evGW@r2SCAN gives rhombohedral AgAu3Ga4O8 in R-3m, No. 166 a calculated band gap of 1.5 eV.
r2SCAN+SOC predicts that monoclinic MgCd2Sc6Ga3 in C2/m, No. 12 has a formation energy of -0.5 eV/atom.
MACE-MPA-0 (machine-learned potential) predicts that hexagonal LiBeP in P63/mmc, No. 194 has a bulk modulus of 65 GPa.
OFR2 gives orthorhombic Rb2PdPtO4 in Amm2, No. 38 (ε_biax = +2.4% in the (100) plane) a calculated band gap of 0.0 eV.
vdW-DF-C09 predicts that tetragonal BaPbTe2 in P4/mmm, No. 123 (remark: without LO-TO splitting) has a highest zone-center phonon of 129 cm-1.
PBEsol gives monoclinic Y2O3 in C2/m, No. 12 a median energy of the optical transitions of 8.672 eV.
HSE12 predicts that YbAsO4 in I41/amd (+3% uniaxial strain along [001]) (remark: 4f levels left out) has a calculated smallest direct gap of 6.373 eV.
BEEF-vdW predicts that tetragonal Sc2CrNi9 in P4/mmm, No. 123 (uniaxial [001] strain of +1%) has a volume of 12 Å³/atom.